Q: What does r²SCAN give for CSiO4 (F-43m) (remark: without LO-TO splitting)?
A: The top zone-centre optical mode is 1329 cm-1.